- delafossite AlCuO2(01-12) slab [R-3m]: DFT (r2SCAN) ionization potential (IP) 4.76 eV